When WSiC2 in P3m1 (-0.5% uniaxial strain along [11-20]) is calculated with PBEsol, the a-axis lattice constant is 3.092 Å, the length of lattice vector c is 16.67 Å, the density ρ is 8.542 g/cm³, the average nearest-neighbor distance is 1.932 Å, the shortest center-to-vertex distance in the W coordination polyhedron is 2.012 Å and the longest center-to-vertex distance in the W coordination polyhedron is 2.126 Å.
When Ba2MnOs4Si4 in Cmcm is calculated with PBE, the a-axis lattice constant is 11.04 Å, the lattice constant b is 6.982 Å and the length of lattice vector c is 11.24 Å.
When PdAg3Au2Sn2 in Pm is calculated with PBE, the a-axis lattice constant is 5.173 Å, the lattice constant b is 4.801 Å, the length of lattice vector c is 6.071 Å, the density ρ is 11.69 g/cm³, the average nearest-neighbor distance is 2.926 Å and the ∠(a, c) of the conventional cell is 90.14 deg.
When BaO6BrCl in Cc is calculated with PBEsol, the a-axis lattice constant is 12.10 Å, the lattice constant b is 8.070 Å, the length of lattice vector c is 8.403 Å, the density ρ is 3.646 g/cm³, the average nearest-neighbor distance is 1.715 Å and the ∠(a, c) of the conventional cell is 129.3 deg.
When SiGe in Cc is calculated with PBEsol, the a-axis lattice constant is 11.74 Å, the lattice constant b is 6.775 Å, the length of lattice vector c is 6.461 Å, the density ρ is 3.907 g/cm³, the average nearest-neighbor distance is 2.374 Å and the ∠(a, c) of the conventional cell is 90.03 deg.
We ran PBE+D3(BJ) on In3Ga4AlSe8 in P3m1 (+1% uniaxial strain along [1-100]) and found that its a-axis lattice constant is 3.885 Å, its length of lattice vector c is 32.42 Å, its density ρ is 5.055 g/cm³, its average nearest-neighbor distance is 2.540 Å, its shortest center-to-vertex distance in the Al coordination polyhedron is 2.485 Å and its longest center-to-vertex distance in the Al coordination polyhedron is 2.493 Å.
We ran PBE on Sc8P3I3 in C2/m (-1.5% uniaxial strain along [001]) and found that its a-axis lattice constant is 25.62 Å, its lattice constant b is 3.764 Å, its length of lattice vector c is 6.966 Å, its density ρ is 4.190 g/cm³, its average nearest-neighbor distance is 2.697 Å and its shortest center-to-vertex distance in the Sc coordination polyhedron is 2.592 Å.
When Zr2HfTaGe4 in Pmmm (+1% biaxial strain in the (010) plane) is calculated with PBE, the a-axis lattice constant is 3.934 Å, the lattice constant b is 4.934 Å, the length of lattice vector c is 7.759 Å, the density ρ is 9.178 g/cm³, the average nearest-neighbor distance is 2.753 Å and the shortest center-to-vertex distance in the Zr coordination polyhedron is 2.752 Å.
When NbSeTe in P3m1 is calculated with PBE+D3(BJ), the a-axis lattice constant is 3.512 Å, the length of lattice vector c is 25.47 Å, the density ρ is 7.309 g/cm³, the average nearest-neighbor distance is 2.670 Å, the shortest center-to-vertex distance in the Nb coordination polyhedron is 2.587 Å and the longest center-to-vertex distance in the Nb coordination polyhedron is 2.791 Å.
When HfSn3O8 in Cmmm (-1% biaxial strain in the (001) plane) is calculated with PBE, the a-axis lattice constant is 6.768 Å, the lattice constant b is 6.788 Å, the length of lattice vector c is 6.529 Å, the density ρ is 7.337 g/cm³, the average nearest-neighbor distance is 2.073 Å and the shortest center-to-vertex distance in the Sn coordination polyhedron is 2.072 Å.
We ran PBE on Hf3Zr2C2N3 in R3m (+1.6% biaxial strain in the (0001) plane) and found that its a-axis lattice constant is 3.312 Å, its length of lattice vector c is 39.51 Å, its density ρ is 10.40 g/cm³, its average nearest-neighbor distance is 2.300 Å, its shortest center-to-vertex distance in the N coordination polyhedron is 2.270 Å and its longest center-to-vertex distance in the N coordination polyhedron is 2.389 Å.
When Sc2Ge2Te5 in P-3m1 is calculated with rVV10, the a-axis lattice constant is 4.235 Å, the length of lattice vector c is 17.25 Å, the density ρ is 5.413 g/cm³ and the average nearest-neighbor distance is 2.957 Å.
We ran PBE on lead tetrafluorostannate (PbSnF4) in P2_1 and found that its a-axis lattice constant is 5.293 Å, its lattice constant b is 5.306 Å, its length of lattice vector c is 8.252 Å, its density ρ is 5.760 g/cm³ and its ∠(a, c) of the conventional cell is 90.95 deg. Measurements on PbSnF4 (tetragonal, P4/nmm) find a density of 6.57 g/cm³ (X-ray density).
We ran PBE on Ag5CuSn2 in Pmm2 and found that its a-axis lattice constant is 4.814 Å, its lattice constant b is 5.947 Å, its length of lattice vector c is 5.209 Å, its density ρ is 9.357 g/cm³, its average nearest-neighbor distance is 2.925 Å and its shortest center-to-vertex distance in the Ag coordination polyhedron is 2.893 Å.
When IrCo2 in C2/c (-2.25% biaxial strain in the (001) plane) is calculated with PBE, the a-axis lattice constant is 7.589 Å, the lattice constant b is 4.412 Å, the length of lattice vector c is 4.934 Å, the density ρ is 14.55 g/cm³, the average nearest-neighbor distance is 2.515 Å and the shortest center-to-vertex distance in the Co coordination polyhedron is 2.514 Å.
When In7P6As in R3m (+1.6% biaxial strain in the (0001) plane) is calculated with PBEsol, the a-axis lattice constant is 4.245 Å, the length of lattice vector c is 70.96 Å, the density ρ is 4.788 g/cm³, the average nearest-neighbor distance is 2.557 Å, the shortest center-to-vertex distance in the P coordination polyhedron is 2.548 Å and the longest center-to-vertex distance in the P coordination polyhedron is 2.579 Å.